First-principles data

Calculations on In<sub>3</sub>Al<sub>2</sub>P<sub>3</sub>As<sub>2</sub> [Imm2] (biaxial ε<sub>∥</sub> = -2%, (001) plane) with HSE06 (remark: without LO-TO splitting) yield a top zone-centre optical mode of 436 cm^-1. Calculations on ordered Mg<sub>0.5</sub>Zn<sub>0.5</sub>O [Pmmn] (biaxial ε<sub>∥</sub> = +3%, (100) plane) with PBEsol yield a strain energy per atom of 17.15 meV/atom and a mean in-plane normal stress in the tension-positive convention of 9.590 GPa. Calculations on GaB<sub>3</sub>PAs<sub>3</sub> [Cm] with HSE06 yield a computed electronic band gap of 0.93 eV. Calculations on In<sub>2</sub>GaAlN<sub>4</sub> [P-42m] (biaxial ε<sub>∥</sub> = -1%, (001) plane) with PBEsol yield a strain energy per atom of 1.766 meV/atom and a mean in-plane normal stress in the tension-positive convention of -1.995 GPa. With PBEsol, we obtain for MgZnGeS<sub>4</sub> [I-4] a ΔH<sub>f</sub> of -0.78 eV/atom. With PBEsol, we obtain for Au<sub>2</sub>InSn [R3m] a volume of 22.5 Å³/atom. With SevenNet-l3i5 (machine-learned potential), we obtain for Lu2Zr2Se7 [Fd-3m] a ΔH<sub>f</sub> of -1.33 eV/atom. Calculations on Nb3IrPd2 [P4/mmm] with LDA yield a ΔH<sub>f</sub> of -0.43 eV/atom. With r2SCAN, we obtain for CdHg<sub>3</sub>Se<sub>2</sub>STe [Cm] a ΔH<sub>f</sub> of -0.34 eV/atom. Calculations on TiSnTaSe<sub>6</sub> [P3m1] (biaxial ε<sub>∥</sub> = +1%, (10-10) plane) with r2SCAN+D3(BJ) yield a unit-cell edge length c of 18.69 Å, a ρ<sub>calc</sub> of 6.370 g/cm3, an average nearest-neighbor distance ⟨d<sub>NN</sub>⟩ of 2.612 Å, a shortest Ta–neighbor distance in the first coordination shell of 2.616 Å, a largest Ta–ligand distance in the first coordination shell of 2.625 Å and a (10-10) out-of-plane strain of -0.335 %. Calculations on Mg2SSe [I-42d] with N12 yield a volume of 23.7 Å³/atom. Calculations on Li2PtH6 [Fm-3m] (+1.2% biaxial strain in the (001) plane) with PBEsol yield a low-frequency dielectric constant of 11.3. Calculations on Ga<sub>3</sub>P<sub>2</sub>As [P3m1] (biaxial ε<sub>∥</sub> = -3%, (0001) plane) with PBEsol yield a strain energy per atom of 24.16 meV/atom and a mean in-plane normal stress in the tension-positive convention of -6.179 GPa. With OFR2, we obtain for ordered Ba<sub>0.5</sub>Sr<sub>0.5</sub>O<sub>4</sub> [C2] a volume of 12.9 Å³/atom. Calculations on KCaBr<sub>3</sub> [Cmcm] (ε<sub>biax</sub> = -2.25% in the (001) plane, all other strains zero) with PBEsol (remark: without LO-TO splitting) yield a top zone-centre optical mode of 225 cm^-1. Calculations on MgCu<sub>2</sub>SiSeTe<sub>3</sub> [Cm] with LDA yield a harmonic average of the effective mass of holes over crystal directions of 0.240 m0. Calculations on NiRu3 [C2/m] with LDA yield a density of states within about 0.2 eV of the Fermi energy of 1.191 states/eV per atom and a mean Fermi velocity ⟨v<sub>F</sub>⟩ of 3.872 10⁵ m/s. With MACE-MPA-0 (machine-learned potential), we obtain for Nb<sub>3</sub>RuMo<sub>4</sub> [P4/mmm] a Voigt–Reuss–Hill shear modulus of 67.03 GPa, a Young's modulus (Voigt–Reuss–Hill average) of 185.6 GPa, a c<sub>11</sub> of 395.4 GPa, a c<sub>12</sub> of 204.1 GPa, a c<sub>13</sub> of 194.8 GPa and a c<sub>33</sub> of 437.7 GPa. Calculations on TaMo<sub>5</sub> [P-3m1] with r2SCAN yield a ρ<sub>0λ</sub> along c of 7.335 10⁻¹⁶ Ω m². Calculations on AgIn<sub>4</sub>AlSe<sub>8</sub> [P-42m] with PBEsol+U yield an electron effective mass m* of 0.11 m0. Calculations on PdIn [P63/mmc] with WC yield a density of states within about 0.2 eV of the Fermi energy of 0.368 states/eV per atom. Calculations on Nb2VAu2 [I4/mmm] with LDA yield a volume of 16.1 Å³/atom. With HSE06, we obtain for NiRhAl<sub>2</sub> [R3m] (with the lattice vectors of NiAgAl<sub>2</sub>) a density of states within about 0.2 eV of the Fermi energy of 0.410 states/eV per atom and a mean Fermi velocity ⟨v<sub>F</sub>⟩ of 5.649 10⁵ m/s. With r2SCAN+SOC, we obtain for CaAgGa<sub>3</sub> [I-4m2] a density of states within about 0.2 eV of the Fermi energy of 0.322 states/eV per atom. With rVV10, we obtain for Zr3SeTe5 [P3m1] (+0.8% biaxial strain in the (0001) plane) a lowest q = 0 optical phonon frequency ν<sub>opt</sub> (minus sign if imaginary) of 20.63 cm^-1. Calculations on NaBaAs [P4/nmm] with r2SCAN yield a computed minimum direct band gap of 0.891 eV. With r2SCAN, we obtain for CdSiN2 [I-42d] a computed minimum direct band gap of 2.724 eV. Calculations on Ga<sub>3</sub>Al<sub>2</sub>P<sub>2</sub>Bi<sub>3</sub> [R3m] with PBEsol yield a volume of 26.8 Å³/atom. Calculations on CsRb<sub>3</sub>H<sub>4</sub>Po<sub>4</sub> [Imm2] with vdW-DF-cx yield a density of states within about 0.4 eV of the Fermi energy of 0.435 states/eV per atom. Calculations on LiAgIn<sub>2</sub>S<sub>4</sub> [I-4] with WC yield a computed minimum direct band gap of 1.216 eV. With optPBE-vdW, we obtain for MgCdZn<sub>2</sub>Te<sub>2</sub>S<sub>2</sub> [Cm] a ΔH<sub>f</sub> of -0.75 eV/atom. With r2SCAN, we obtain for YCuIn [C2/m] a ΔH<sub>f</sub> of -0.46 eV/atom.